Simulation summary

a short-circuited RuO₂(100)/Hf₀.₅Zr₀.₅O₂(001)/RuO₂(100) capacitor with a polar Pca2_1 film and O-terminated electrodes (8 cation planes thick, ordered alloy, rutile RuO2 strained to fit the film, abrupt single-domain model, polarization counted from cubic fluorite, with 1/2 N added for each outermost cation at its top interface, polarized toward the top interface, at the interface that the polarization points away from) was studied in r2SCAN+rVV10 (remark: not checked against measurements), where its interfacial Zr–O contact density (Zr in the film, O in the electrode) equals 5.0 per nm², its minimum d(Zr–O) across the interface (film Zr, electrode O) equals 2.18 Å, its average Zr(film)–O(electrode) bond length equals 2.34 Å, its interfacial Zr–Ru contact density (Zr in the film, Ru in the electrode) equals 7.6 per nm², its minimum d(Zr–Ru) across the interface (film Zr, electrode Ru) equals 2.96 Å and its average Zr(film)–Ru(electrode) bond length equals 3.38 Å.